Calculated properties

(001) SnF$_4$, reaction Sn(CF3COO)4* → Sn vacancy + Sn(CF3COO)4(g) at a top Sn atom (originally bonded to 6 F), lateral cell area of 1.65 nm² by ωB97M-V//r2SCAN+rVV10 (remark: not checked against measurements; a state may be metastable) → energy change on desorption of the etch product 3.30 eV
F-covered monoclinic ZrO$_2$($\bar{1}$11), 18.0 F atoms/nm², reaction Zr(C2H5)2* + 2 F* → Zr vacancy + ZrF2(C2H5)2(g) at a top Zr atom (originally bonded to 6 F; already out on the surface, 6.4 Å from its lattice site), 1.33 nm² cell of a rebuilt version of the surface by HSE06-D3(BJ)//r2SCAN+rVV10 (remark: not checked against measurements; the surface has many rebuilt forms, and lower ones may exist; the surface is metastable, as it has a lower form) → energy change on desorption of the etch product 2.47 eV
5-fold site on the GaF$_3$(01$\bar{1}$2) surface, reaction Ga(NMe3)* + 3 F* → Ga vacancy + GaF3(NMe3)(g) at a top Ga atom (originally bonded to 5 F), lateral cell area of 2.01 nm² by HSE06-D3(BJ)//r2SCAN+rVV10 (remark: not checked against measurements) → energy change on desorption of the etch product 4.21 eV
NiCl$_2$(10$\bar{1}$4) plus one NiCl$_2$ unit, reaction NiH2* → NiH2(g) at the added Ni atom (originally bonded to 4 Cl), lateral cell area of 1.44 nm² by r2SCAN+rVV10 (remark: not checked against measurements; a state may be metastable; another spin state is close in energy) → energy change on desorption of the etch product 2.32 eV
CoCl$_2$(10$\bar{1}$4) plus one CoCl$_2$ unit, reaction Co(CH3CN)2* + 2 Cl* → CoCl2(CH3CN)2(g) at the added Co atom (originally bonded to 4 Cl), lateral cell area of 1.49 nm² by rev-vdW-DF2//r2SCAN+rVV10 (remark: not checked against measurements) → energy change on desorption of the etch product 1.51 eV
(11$\bar{2}$0) face of alpha-AlF$_3$, reaction Al(Me2amd)3* → Al vacancy + Al(Me2amd)3(g) (Me2amd = N,N'-dimethylacetamidinate) at a top Al atom (originally bonded to 5 F), lateral cell area of 1.39 nm² by ωB97M-V//r2SCAN+rVV10 (remark: not checked against measurements; a state may be metastable) → energy change on desorption of the etch product 5.03 eV
($\bar{1}$11) HfF$_4$, reaction HfCl4* → Hf vacancy + HfCl4(g) at a top Hf atom (originally bonded to 6 F), lateral cell area of 1.78 nm² by rev-vdW-DF2//r2SCAN+rVV10 (remark: not checked against measurements; a state may be metastable) → energy change on desorption of the etch product 1.43 eV
5-fold site on the ScF$_3$(100) surface, reaction Sc(NMe3)* + 3 F* → Sc vacancy + ScF3(NMe3)(g) at a top Sc atom (originally bonded to 5 F), lateral cell area of 1.62 nm² by rev-vdW-DF2//r2SCAN+rVV10 (remark: not checked against measurements; includes a rearrangement of the surface; the vacancy's form may be peculiar to r2SCAN+rVV10) → energy change on desorption of the etch product 4.97 eV
fluorinated α-Al2O3(0001), with 10.2 F per nm², reaction Al(NMe3)* + 3 F* → Al vacancy + AlF3(NMe3)(g) at a top Al atom (originally bonded to 3 F and 3 O), in a rebuilt form of the surface, 1.37 nm² cell by HSE06-D3(BJ)//r2SCAN+rVV10 (remark: not checked against measurements; a state may be metastable; the surface has many rebuilt forms, and lower ones may exist) → energy change on desorption of the etch product 4.35 eV
Ni(111) slab with an adatom, reaction NiCl2(PMe3)* → NiCl2(PMe3)(g) at the added Ni atom (originally bonded to 3 Ni), lateral cell area of 1.30 nm² by RPBE//r2SCAN+rVV10 (remark: not checked against measurements; a state may be metastable; a structure isn't fully relaxed; another spin state is close in energy) → energy change on desorption of the etch product 1.30 eV
fluorinated bixbyite Y2O3(111), with 3.1 F per nm², reaction Y(OCH3)* + 2 F* → Y vacancy + YF2(OCH3)(g) at a top Y atom (originally bonded to 3 O and 3 F), 1.94 nm² cell by ωB97M-V//r2SCAN+rVV10 (remark: not checked against measurements) → energy change on desorption of the etch product 9.04 eV
(01$\bar{1}$2) InF$_3$, reaction In(dmae)2* + F* → In vacancy + InF(dmae)2(g) (dmae = 2-dimethylaminoethoxide) at a top In atom (originally bonded to 6 F), lateral cell area of 1.17 nm² by ωB97M-V//r2SCAN+rVV10 (remark: not checked against measurements) → energy change on desorption of the etch product 4.92 eV
(100) AgCl, reaction Ag(DME)* + Cl* → Ag vacancy + AgCl(DME)(g) (DME = 1,2-dimethoxyethane) at a top Ag atom (originally bonded to 4 Cl), lateral cell area of 1.81 nm² by ωB97M-V//r2SCAN+rVV10 (remark: not checked against measurements; the whole slab distorted, so it may not be the real surface) → energy change on desorption of the etch product 2.87 eV
exposed (100) plane of delta-phase ZnCl$_2$, reaction ZnI* + Cl* → Zn vacancy + ZnClI(g) at a top Zn atom (originally bonded to 4 Cl), lateral cell area of 1.82 nm² by HSE06-D3(BJ)//r2SCAN+rVV10 (remark: not checked against measurements) → energy change on desorption of the etch product 2.69 eV